First-principles data

Task: estimate the transition-state theory on optB88-vdW//r2SCAN+rVV10 result for the reaction O-H* + Ru(chd)(CO)3 → O-Ru(CO)3(chd·H)* (Ru(chd)(CO)3 = tricarbonyl(1,3-cyclohexadiene)ruthenium) on methylated amorphous SiO2 (a model of SiOCH), with 2.8 Si-CH3 and 1.4 OH per nm² (1.45 nm² cell, gas at 10 Pa) (remark: r2SCAN+rVV10 missed its lab check on sticking probabilities; one patch of a glass that a learned potential made; the product can fall back, so it assumes a further step that takes 1 s; the slab may have a lower form).
Answer: log10 of the net turnover frequency in s⁻¹ at 150 °C, neglecting competing reactions -9.1, log10 of the net turnover frequency in s⁻¹ at 250 °C, neglecting competing reactions -10.3, log10 of the net turnover frequency in s⁻¹ at 350 °C, neglecting competing reactions -11.2 and log10 of the net turnover frequency in s⁻¹ at 450 °C, neglecting competing reactions -11.8